Computed values

HSEsol predicts that Ca6Mg2N(111) surface (Fm-3m) (5.9 Å thick film) has a calculated bandgap of 0.00 eV.
HSEsol predicts that the (11-20) surface of GaB2P2Sb (P3m1) (5.4 Å film) has a calculated bandgap of 0.00 eV.
optB88-vdW gives CaAg2SnS4(100) surface (I-42m) (12.2 Å thick film) a calculated bandgap of 1.36 eV.
HSE gives Cd2Zn2S3Se (R3m) a calculated bandgap of 2.17 eV.